Relaxed structures from a DFT study of Fe on Ga's site next to N on O's site in Ga2O3 (C2/m); on the Ga site with 6 O at a mean 2.00 Å and the O site with 3 Ga at a mean 1.87 Å

They can include metastable forms, forms that only their symmetry keeps from distorting, and reference structures, such as a clean host or a free molecule. Many lattices were held, and may come from another functional. Learned potentials proposed many of the starting structures, and made any amorphous part.

A supercell with the defect (1 Fe, 67 Ga, 1 N and 101 O atoms, charge +1, net moment 5 μB), relaxed in HSE06:
170
Lattice="-3.3507 -4.5598 -11.2842 -1.3888 -12.1593 5.641 -10.8679 6.0797 -5.6454" pbc="T T T"
Ga -13.529 1.516 -15.275
O -13.048 -4.573 -13.486
O -13.057 -1.522 -13.5
O -13.07 1.516 -13.504
Ga -10.182 -3.043 -12.956
Ga -10.175 -0.01 -12.957
O -9.191 -4.562 -12.665
O -9.187 -1.528 -12.668
Ga -13.395 -6.086 -12.319
Ga -13.382 -3.046 -12.335
Ga -13.397 -0.004 -12.34
O -5.388 -4.565 -11.657
O -11.516 0.004 -11.657
O -11.51 -6.093 -11.619
O -11.512 -3.044 -11.648
O -13.56 -7.608 -10.897
O -7.441 -6.084 -10.928
O -13.548 -4.584 -10.902
O -7.443 -3.047 -10.928
O -13.56 -1.522 -10.928
Ga -11.677 -10.63 -10.223
Ga -11.683 -7.6 -10.215
Ga -5.551 -6.085 -10.24
Ga -11.675 -4.569 -10.209
Ga -5.557 -3.043 -10.24
Ga -11.679 -1.524 -10.243
Ga -11.692 1.515 -10.249
O -9.775 -7.606 -9.856
O -3.637 -6.085 -9.932
O -9.768 -4.556 -9.919
O -9.772 -1.525 -9.92
O -9.765 1.516 -9.95
Ga -8.781 -9.134 -9.646
Ga -8.785 -6.075 -9.646
Ga -8.778 -3.04 -9.628
Ga -8.782 -0.014 -9.637
O -12.033 -12.154 -9.09
O -5.891 -7.604 -9.073
O -5.901 -4.569 -9.086
O -12.023 -3.041 -9.075
O -5.902 -1.523 -9.085
O -12.017 0.007 -9.086
O -11.911 3.083 -9.103
O -11.963 -9.098 -9.016
O -11.961 -6.106 -9.007
O -8.32 -12.174 -7.858
O -8.376 -9.129 -7.859
O -8.378 -6.075 -7.857
O -8.325 -3.028 -7.852
O -8.334 0.013 -7.861
Ga -5.436 -13.679 -7.299
Ga -5.413 -10.65 -7.307
Ga -5.39 -7.609 -7.307
Ga -5.44 -4.565 -7.313
Ga -11.568 -3.032 -7.301
Ga -5.462 -1.518 -7.308
Ga -11.571 0.003 -7.308
Ga -11.556 3.049 -7.3
Ga -11.572 -9.133 -7.227
Ga -11.575 -6.069 -7.22
O -4.432 -12.171 -7.012
O -10.573 -10.657 -7.007
O -4.42 -9.135 -7.015
O -4.435 -6.074 -7.021
O -10.577 -4.545 -6.994
O -4.471 -3.038 -7.022
O -10.581 -1.513 -7.016
O -10.583 1.523 -7.025
O -10.563 4.566 -7.044
Ga -8.663 -13.691 -6.697
Ga -8.648 -10.669 -6.696
Fe -8.594 -7.602 -6.688
Ga -8.657 -4.535 -6.691
Ga -2.58 -3.055 -6.714
Ga -8.673 -1.508 -6.693
Ga -8.681 1.527 -6.706
N -10.667 -7.6 -6.41
O -6.776 -13.687 -6.008
O -6.754 -10.657 -6.02
O -12.977 -9.133 -6.002
O -6.714 -7.604 -5.991
O -12.979 -6.063 -5.995
O -6.768 -4.552 -6.014
O -6.792 -1.51 -6.004
O -6.803 1.546 -6.031
O -8.825 -12.17 -5.285
O -8.748 -9.185 -5.272
O -8.752 -6.02 -5.264
O -2.712 -4.556 -5.272
O -8.834 -3.031 -5.274
O -2.777 -1.516 -5.277
O -8.842 0.007 -5.285
O -8.84 3.049 -5.308
O -10.981 -7.6 -4.928
Ga -13.214 -7.598 -4.661
Ga -6.937 -12.165 -4.6
Ga -6.892 -9.13 -4.588
Ga -6.899 -6.07 -4.58
Ga -6.958 -3.038 -4.59
Ga -6.971 0.005 -4.594
Ga -6.95 3.045 -4.608
O -5.036 -15.205 -4.274
O -5.028 -12.162 -4.27
O -5.001 -9.122 -4.268
O -5.01 -6.082 -4.262
O -11.155 -4.554 -4.294
O -5.055 -3.047 -4.263
O -11.163 -1.514 -4.267
O -5.067 0.017 -4.272
O -11.155 1.52 -4.272
Ga -4.053 -13.685 -3.975
Ga -4.033 -10.649 -3.978
Ga -10.094 -9.189 -4.045
Ga -4.018 -7.6 -3.977
Ga -10.095 -6.008 -4.034
Ga -4.045 -4.553 -3.978
Ga -10.174 -3.024 -3.975
Ga -4.111 -1.511 -3.972
Ga -10.17 0.002 -3.973
Ga -10.166 3.038 -3.987
O -7.272 -10.643 -3.439
O -7.271 -7.601 -3.44
O -7.279 -4.557 -3.422
O -7.293 -1.518 -3.429
O -7.304 1.531 -3.445
O -9.781 -9.079 -2.271
O -9.773 -6.11 -2.258
O -3.61 -13.678 -2.198
O -3.594 -10.636 -2.202
O -3.573 -7.596 -2.202
O -3.569 -4.547 -2.209
O -9.708 -3.051 -2.201
O -3.584 -1.518 -2.218
O -3.576 1.51 -2.216
Ga -6.834 -10.63 -1.664
Ga -6.817 -7.593 -1.665
Ga -6.82 -4.555 -1.65
Ga -6.835 -1.519 -1.655
O -5.866 -12.157 -1.371
O -5.838 -9.115 -1.372
O -5.829 -6.074 -1.374
O -11.963 -4.558 -1.374
O -5.841 -3.034 -1.346
Ga -3.973 -12.144 -1.065
Ga -3.918 -6.075 -1.052
Ga -3.923 -3.035 -1.051
Ga -3.929 -0.001 -1.053
Ga -3.929 -9.113 -1.044
Ga -10.055 -7.596 -1.044
Ga -10.06 -4.56 -1.044
O -2.042 -9.122 -0.359
O -8.178 -7.593 -0.387
O -2.037 -6.075 -0.362
O -8.172 -4.573 -0.355
O -2.033 -3.034 -0.369
O -4.11 -10.635 0.377
O -4.089 -7.599 0.364
O -10.213 -6.065 0.357
O -4.086 -4.556 0.359
Ga -2.218 -10.631 1.045
Ga -2.197 -4.562 1.049
Ga -2.206 -7.599 1.05
O -6.436 -9.113 1.365
O -6.42 -6.089 1.358
Ga -5.456 -10.632 1.66
Ga -5.431 -7.606 1.655
O -2.434 -12.199 2.186
O -2.537 -9.126 2.209
O -2.543 -6.079 2.209
Ga -2.079 -12.157 3.988
